Calculated properties

* clean TiN(100), Cl atom (in ClH2Si; bonded to Si, and to Ti of the surface) of reacted SiH2Cl2 (split into ClH2Si (on Ti) and Cl (on Ti)), areal coverage of 0.86 per square nanometer: RPBE ΔSCF on r2SCAN+rVV10 geometries (remark: its lab check passed, but had no case like this; other products may be lower) Cl 2p3/2 core-electron binding energy (CEBE) from EF on a scale anchored to one measured line 199.53 eV
* Ir(111), with a quarter layer of O in fcc hollows (2×2), Cl atom (in Cl2P; bonded to P) of reacted PCl3 (split into Cl2P (on Ir and O) and Cl (on Ir)), coverage 0.98 per nm²: r2SCAN ΔSCF on r2SCAN+rVV10 geometries (remark: its lab check passed, but had no case like this; other products may be lower) Cl 2p3/2 core-electron binding energy (CEBE) from EF on a scale anchored to one measured line 199.02 eV
* bare Co(0001) surface, Cl atom (bonded to Hf, and to 2 Co of the surface; one of 2 alike) of intact adsorbed HfCl4, areal coverage of 1.19 per square nanometer: PBEsol ΔSCF on r2SCAN+rVV10 geometries (remark: its lab check passed, but had no case like this) Cl 2p3/2 core-electron binding energy (CEBE) from EF on a scale anchored to one measured line 198.92 eV
* clean Cu₂O(111), Cl atom (bonded to Cu of the surface) of the adsorbed product of the step HfCl4 → HfCl3* + Cl*, areal coverage of 0.81 per square nanometer: PBEsol ΔSCF on r2SCAN+rVV10 geometries (remark: its lab check passed, but had no case like this; another termination may be more stable; the surface is metastable, as it has a lower form; the product may have lower forms; less sure, as electrons probably drifted into a level that the hole pulls down) Cl 2p3/2 BE (vs. E_vac of the adsorbate-free surface, one-point calibration to experiment) 202.57 eV
* bare Ru(0001), Cl atom (bonded to 3 Ru of the surface; one of 2 alike) of the adsorbed product of the step WCl4* → WCl3* + Cl* (earlier: WCl5 dissociates at its bond to Cl), coverage 0.99 per nm²: PBEsol ΔSCF on r2SCAN+rVV10 geometries (remark: its lab check passed, but had no case like this; the product may have lower forms) Cl 2p3/2 core-electron binding energy (CEBE) from EF on a scale anchored to one measured line 198.98 eV
* amorphous HfO₂ layer between (001)-oriented TiN electrodes with an additional 5.2 oxygen atoms per square nanometre, added Cl atom (bonded to 1 Ti at 2.42 Å and 2 Hf at 2.76 to 2.99 Å; 2.3 Å into the amorphous HfO2 from the electrode's outer plane) at Cl on O's site (2.3 Å into the amorphous HfO2 from the electrode's outer plane) in a stack: PBEsol ΔSCF on r2SCAN geometries (remark: atoms' shifts narrowly missed their lab check; one small model of the interface; the stack has a lower, rebuilt form; the oxide's binding energies are probably too high) BE(Cl 2p3/2) from the Fermi level after calibration against a single measured line 198.42 eV
* Si(100)-(2×1) with every dimer capped by one NH₂ and one H, the NH₂ groups aligned on one side of the row, Cl atom (bonded to Zr; one of 4 alike) of intact adsorbed ZrCl4, areal coverage of 0.85 per square nanometer: HSE06 ΔSCF on r2SCAN+rVV10 geometries (remark: its lab check passed, but had no case like this) Cl 2p3/2 BE (vs. E_vac of the adsorbate-free surface, one-point calibration to experiment) 202.68 eV
* amorphous Si3N4 with 4.3 NH2 and 4.3 NH per nm², Cl atom (in Cl3Hf; bonded to Hf; one of 3 alike) of the adsorbed product of the step N-H* + HfCl4 → N-HfCl3* + HCl, coverage 0.86 per nm²: HSE06 ΔSCF on r2SCAN+rVV10 geometries (remark: its lab check passed, but had no case like this; one small patch, and a learned potential made the glass; the surface is metastable, as it has a lower form; the product may have lower forms) Cl 2p3/2 BE (vs. E_vac of the adsorbate-free surface, one-point calibration to experiment) 202.60 eV
* bare Cu(111), Cl atom (bonded to B) of intact adsorbed BCl2, coverage 1.14 per nm²: r2SCAN ΔSCF on r2SCAN+rVV10 geometries (remark: its lab check passed, but had no case like this) Cl 2p3/2 core-electron binding energy (CEBE) from EF on a scale anchored to one measured line 199.06 eV
* clean rutile TiO₂(110), Cl atom (bonded to Ti of the surface) of the adsorbed product of the step HfCl4 → HfCl3* + Cl*, areal coverage of 0.87 per square nanometer: r2SCAN ΔSCF on r2SCAN+rVV10 geometries (remark: its lab check passed, but had no case like this; the product may have lower forms) Cl 2p3/2 BE (vs. E_vac of the adsorbate-free surface, one-point calibration to experiment) 203.92 eV
* clean Si-Co-Si trilayer-terminated CoSi₂(111), Cl atom (bonded to Si and Co of the surface) of reacted SiHCl3 (split into Cl2Si (on Co and Si), H (on Si) and Cl (on Co and Si)), areal coverage of 0.91 per square nanometer: RPBE ΔSCF on r2SCAN+rVV10 geometries (remark: its lab check passed, but had no case like this; other products may be lower) Cl 2p3/2 core-electron binding energy (CEBE) from EF on a scale anchored to one measured line 198.82 eV
* a-InGaZnO₄ (6.9 OH/nm²), Cl atom (in AlClHO; bonded to Al) of the adsorbed product of the step O-AlCl2* + H2O → O-AlCl(OH)* + HCl (earlier: AlCl3 monomer binds at O-H and loses Cl as HCl), areal coverage of 0.86 per square nanometer: PBEsol ΔSCF on r2SCAN+rVV10 geometries (remark: its lab check passed, but had no case like this; one small patch, and a learned potential made the glass; the surface is metastable, as it has a lower form; the product may have lower forms) Cl 2p3/2 BE (vs. E_vac of the adsorbate-free surface, one-point calibration to experiment) 203.55 eV
* a-HfO₂ (6.7 OH/nm²), Cl atom (bonded to Hf of the surface) of reacted Si(nPr)Cl3 (split into C3H7Cl2Si (on O) and Cl (on Hf)), areal coverage of 0.84 per square nanometer: r2SCAN ΔSCF on r2SCAN+rVV10 geometries (remark: its lab check passed, but had no case like this; one small patch, and a learned potential made the glass; other products may be lower) Cl 2p3/2 BE (vs. E_vac of the adsorbate-free surface, one-point calibration to experiment) 202.77 eV
* bare, unpassivated (0001) surface of the α polymorph of Al₂O₃, Cl atom (in Cl3Hf; bonded to Hf, and to Al of the surface; Cl-Hf 2.67 Å, Cl-surface Al 2.30 Å) of the adsorbed product of the step HfCl4 → HfCl3* + Cl*, areal coverage of 0.73 per square nanometer: HSE06 ΔSCF on r2SCAN+rVV10 geometries (remark: its lab check passed, but had no case like this; the product may have lower forms) Cl 2p3/2 BE (vs. E_vac of the adsorbate-free surface, one-point calibration to experiment) 204.18 eV
* CH₃-terminated amorphous SiO₂ (4.1 Si-CH₃ nm⁻²), Cl atom (in Cl3Hf; bonded to Hf; one of 3 alike) of reacted HfCl4 (split into Cl3Hf (on O) and Cl (on Si)), areal coverage of 0.69 per square nanometer: HSE06 ΔSCF on r2SCAN+rVV10 geometries (remark: its lab check passed, but had no case like this; one small patch, and a learned potential made the glass; other products may be lower) Cl 2p3/2 BE (vs. E_vac of the adsorbate-free surface, one-point calibration to experiment) 204.74 eV
* bare NiSi(010), in the setting Pnma, whose b is the shortest axis, Cl atom (bonded to Si of the surface) of reacted MoOCl4 (split into Cl3MoO (on Ni and Si) and Cl (on Si)), coverage 0.89 per nm²: PBEsol ΔSCF on r2SCAN+rVV10 geometries (remark: its lab check passed, but had no case like this; the thin slab distorts; the surface is metastable, as it has a lower form; other products may be lower) Cl 2p3/2 core-electron binding energy (CEBE) from EF on a scale anchored to one measured line 198.44 eV
* hydroxylated monoclinic ZrO₂(001) surface (7.5 bridging OH/nm²), Cl atom (in Cl3Hf; bonded to Hf, and to Zr of the surface; accepting an H bond from O) of the adsorbed product of the step O-H* + HfCl4 → O-HfCl3* + HCl, areal coverage of 0.93 per square nanometer: r2SCAN ΔSCF on r2SCAN+rVV10 geometries (remark: its lab check passed, but had no case like this; the product may have lower forms) Cl 2p3/2 BE (vs. E_vac of the adsorbate-free surface, one-point calibration to experiment) 204.01 eV
* bare NiAl(110), Cl atom (in Cl3Ge; bonded to Ge, and to Al of the surface; one of 2 alike) of reacted GeCl4 (split into Cl3Ge (on Al and Ni) and Cl (on Al and Ni)), coverage 1.08 per nm²: RPBE ΔSCF on r2SCAN+rVV10 geometries (remark: its lab check passed, but had no case like this; other products may be lower) Cl 2p3/2 core-electron binding energy (CEBE) from EF on a scale anchored to one measured line 198.70 eV
* Si0.5Ge0.5(100)-(2×1), with one H on each dimer atom, Cl atom (in Cl3Ge; bonded to Ge; one of 3 alike) of reacted GeCl4 (split into Cl3Ge (on Ge) and Cl (on Si)), coverage 0.82 per nm²: r2SCAN ΔSCF on r2SCAN+rVV10 geometries (remark: its lab check passed, but had no case like this; one random arrangement of the alloy; other products may be lower) Cl 2p3/2 BE (vs. E_vac of the adsorbate-free surface, one-point calibration to experiment) 203.60 eV
* clean RuAl(110), Cl atom (bonded to Nb) of intact adsorbed NbCl5, areal coverage of 1.00 per square nanometer: PBEsol ΔSCF on r2SCAN+rVV10 geometries (remark: its lab check passed, but had no case like this; at best metastable, as a reacted form is lower; a charge-transfer final state, so the main line may lie higher) Cl 2p3/2 core-electron binding energy (CEBE) from EF on a scale anchored to one measured line 197.43 eV
* bare Rh(111), Cl atom (bonded to Mo, and to Rh of the surface) of intact adsorbed MoO2Cl2, coverage 1.01 per nm²: RPBE ΔSCF on r2SCAN+rVV10 geometries (remark: its lab check passed, but had no case like this; at best metastable, as a reacted form is lower) Cl 2p3/2 core-electron binding energy (CEBE) from EF on a scale anchored to one measured line 198.61 eV
* clean GaN(101̄0), Cl atom (bonded to Ga of the surface) of the adsorbed product of the step MoO2Cl2 → MoO2Cl* + Cl*, areal coverage of 1.01 per square nanometer: PBEsol ΔSCF on r2SCAN+rVV10 geometries (remark: its lab check passed, but had no case like this; the product may have lower forms) Cl 2p3/2 BE (vs. E_vac of the adsorbate-free surface, one-point calibration to experiment) 203.15 eV
* clean GaAs(110), Cl atom (in ClH2Si; bonded to Si) of reacted SiH2Cl2 (split into ClH2Si (on As) and Cl (on Ga)), areal coverage of 0.74 per square nanometer: PBEsol ΔSCF on r2SCAN+rVV10 geometries (remark: its lab check passed, but had no case like this; other products may be lower) Cl 2p3/2 BE (vs. E_vac of the adsorbate-free surface, one-point calibration to experiment) 204.78 eV
* bare TiSi₂ (001) substrate (C54 phase), Cl atom (bonded to Zr, and to Ti of the surface; Cl-Zr 2.77 Å, Cl-surface Ti 2.64 Å; one of 2 alike) of intact adsorbed ZrCl4, areal coverage of 0.64 per square nanometer: r2SCAN ΔSCF on r2SCAN+rVV10 geometries (remark: its lab check passed, but had no case like this; the thin slab distorts; the surface is metastable, as it has a lower form; partly dissociated, with a bond stretched by over 18%) Cl 2p3/2 core-electron binding energy (CEBE) from EF on a scale anchored to one measured line 198.65 eV